Calculated properties

intermetallic Ni3Fe(100) surface in I4/mmm, #139 (5.2 Å thick film) was studied in DFT-PBEsol, where its density of states within about 0.2 eV of the Fermi level equals 1.165 states/eV per atom, its spin polarisation near the Fermi level equals -72.10 % and its largest spin moment on one atom equals 2.974 μB.
A N-for-C substitution (next to 4 Si) in TiSi2C3 in P6_3mc, #186 (x_N = 16.7%) was studied in DFT-r2SCAN (remark: doubtful: the moment doesn't fit the electron count, so bands are partly filled on this k-mesh), where its net spin moment of the cell equals 0.712 μB and its largest spin moment on one atom equals 0.302 μB.
Within DFT-PBEsol, the titanium molybdenum silicide TiMoSi4 in F222, #22 is found to have a density of states within about 0.4 eV of the Fermi level of 0.372 states/eV per atom.
Within DFT-PBE, intermetallic Ru3Co(100) surface in Imm2, #44 (4.0 Å thick film) is found to have a theoretical band gap of 0.0 eV.
Within DFT-r2SCAN, a neutral vacancy on the Si sublattice in nickel ruthenium silicide Ni3RuSi8 in Pm-3m, #221 (24-atom supercell, referenced to the pure elements) is found to have a formation energy of 1.7 eV.
Within HSE06@PBE, BaCdSbF(100) surface in P4/nmm, #129 (9.3 Å thick film) is found to have an ionization energy of 3.5 eV.
Within DFT-PBE, the strontium tin bismuth phosphide Sr2SnBiP2 in P4mm, #99 is found to have a bulk modulus of 41 GPa.
WMoO4 in P-6m2 was studied in PBE+D3(BJ), where its theoretical widest gap near the Fermi level equals 0.428 eV and its theoretical gap between filled and empty levels equals 0.428 eV.
A Sb-for-S substitution in TaMoS2Se2 in P-6m2, #187 (1 in every 8, with -3% equibiaxial strain parallel to (0001) in the ordered crystal's frame) was studied in PET-OMat-S (machine-learned potential) (remark: doubtful: it includes the strain energy of another functional's geometry), where its substitution energy equals 1.9 eV.
Within DFT-PBE, tetragonal SrSnO3 in I4/mcm (remark: doubtful: it includes the strain energy of another functional's geometry) is found to have a formation energy of -2.1 eV per atom.
orthorhombic lanthanum tantalate(010) surface (15.0 Å thick film) was studied in DFT-PBE, where its ionization energy equals 6.1 eV.
Within DFT-PBEsol, TiSO in Cmmm, #65 is found to have a mean distance from S to its 3 nearest neighbours of 2.383 Å.
Within rev-vdW-DF2, a sheet of Sc2Se2Te in R3m, #160 (number of layers: 1) is found to have a mean distance to the nearest neighbour of 2.738 Å, a height between the outermost atoms of 6.458 Å and a lattice constant a of 3.916 Å.
Within r²SCAN+D4, a (11-20) slab of gallium aluminum phosphide GaAlP2 in P3m1, #156 (11.7 Å thick film) is found to have an ionization energy of 5.8 eV.
A (0001) film of silver (Ag) (thickness of about 7 Å, with substitution of the outermost Ag by Co) was studied in RPBE, where its density of states within about 0.2 eV of the Fermi level equals 1.928 states/eV per atom, its spin polarisation near the Fermi level equals -82.26 % and its largest spin moment on one atom equals 1.971 μB.
Within HSEsol, Sc4As3P in Pm-3m, #221 is found to have a theoretical band gap of 0.0 eV.
Within DFT (LDA), a sheet of Sn2SSe3 in Pm (1 layer) (remark: doubtful) is found to have an electron affinity of 5.6 eV.
Within DFT-PBE, Si substituting for Ga in CdGa2 in P-3m1 (1 in 18) is found to have a lattice constant a of 3.098 Å, a lattice constant c of 7.284 Å, a mean distance from the doped site to its 12 nearest neighbours of 3.026 Å and a change in volume per atom of -0.757 %.
Within MACE-MPA-0 (machine-learned potential), a (010) slab of cobalt nickel aluminum arsenide CoNiAlAs in Pmc2_1, #26 (17.1 Å thick film) is found to have a surface energy of 1.8 J/m².
In the lab, CdSe (wurtzite, P63mc) shows an ionisation energy of 6.62 eV ((110) face, photothreshold). zincblende cadmium selenide(110) surface (12.9 Å thick film) was studied in PBEsol+D3(BJ), where its ionization energy equals 5.7 eV.
rock-salt LuBi in Fm-3m was studied in DFT-PBEsol, where its density of states within about 0.4 eV of the Fermi level equals 0.169 states/eV per atom.
Within DFT-PBE, neutral interstitial Ga in yttrium indium gallium oxide YIn2GaO6 in R3, #146 (40-atom supercell, referenced to the pure elements) is found to have a formation energy of 3.6 eV.
Zn2SeTe(11-20) surface in R3m, #160 (4.1 Å thick film) was studied in DFT (LDA), where its surface energy equals 0.4 J/m².
RuIrNiSi6 in Imm2 was studied in DFT-PBEsol, where its volume equals 14 Å³ per atom.